Computed values

DD-RSH-CAM with spin-orbit coupling run on KCuMgSiS4 [Pc] finished: calculated lowest direct band-to-band transition energy minus band gap in DD-RSH-CAM = 0.31 eV
r²SCAN+rVV10 run on V3SbO10 [P4/n] finished: formation energy from the elements = -2.20 eV atom⁻¹
r²SCAN+rVV10 run on PbCa2GeTe4 [No. 6] finished: mass per unit volume = 5.74 g/cc, E_compound − E_competing phases = 33 meV/atom, cohesive energy Ec = 3.77 eV atom⁻¹
r2SCAN run on Sc2HfSe4 [Cmmm] finished: bandwidth of hyperbolic dispersion = 0.00 eV, CIELAB chroma = 19, L* = 49, colour coordinate a* = -8, CIE b* = -18, minimum plasma frequency over polarization directions = 3.64 eV
r²SCAN+rVV10 run on NbTeI3 [No. 13], temperature: 300 finished: maximum directional lattice thermal conductivity at 300 K from the Boltzmann transport equation with r2SCAN = 1.22 W/mK, average lattice thermal conductivity κL at 300 K without isotope scattering (Boltzmann transport equation, r2SCAN) = 0.75 W/mK, fractional four-phonon contribution to the inverse lifetime of heat-carrying phonons at 300 K from Boltzmann transport theory at the r2SCAN level = 8.0 %, phonon mean-free-path at a normalised accumulated thermal conductivity of 0.5 at 300 K (Peierls–Boltzmann equation, r²SCAN) = 24.4 nm, lattice thermal conductivity κa at 300 K from r2SCAN BTE calculations = 0.65 W/mK, b-axis lattice thermal conductivity at 300 K from the Boltzmann transport equation with r2SCAN = 0.39 W/mK
r2SCAN run on NbSc3N4 [No. 221] finished: volume = 11.0 Å^3/atom
r2SCAN run on Cu2SiSe2S [No. 36] finished: maximum directional lattice thermal conductivity at 300 K from the Boltzmann transport equation with r2SCAN = 4.67 W/mK
r²SCAN+rVV10 run on IrPt2Te4 [No. 166], (0001) facet finished: surface energy = 0.37 J m-2
Boltzmann transport with scattering in proportion to the density of states (r²SCAN's bands fitted to HSE06's, with spin-orbit coupling) run on Ga2ZnSiN4 [No. 82], temperature: 600, bands: hse06, doping: 21 finished: thermoelectric power for 10²¹ holes/cm³ at 600 K assuming a relaxation time inversely proportional to the density of states = 122 μV K⁻¹
r2SCAN run on WNb4Si3 [No. 140], (100) facet finished: work function = 4.24 eV
Boltzmann equation in PET-MAD, on a structure that the potential relaxed and DFT didn't run on SnZnCs2Te4 [No. 15], temperature: 300 finished: average phonon thermal conductivity at 300 K from Boltzmann transport with an ML potential = 0.27 W/mK, lattice thermal conductivity (LTC) along the highest-LTC direction, MLFF-based BTE, 300 K = 0.32 W/mK, lattice thermal conductivity along the least conductive direction at 300 K (BTE, machine-learned potential) = 0.18 W/mK, lattice thermal conductivity anisotropy ratio κ_max/κ_min at 300 K (BTE, machine-learned potential) = 1.76, orientation-averaged phonon thermal conductivity at 300 K excluding phonon-isotope scattering (BTE with MLIP force constants) = 0.27 W/mK, mean relative phonon linewidth at 300 K (BTE, machine-learning potential) = 5.38 %
r2SCAN run on TiSc2CN2 [No. 164] finished: volume = 11.1 Å^3/atom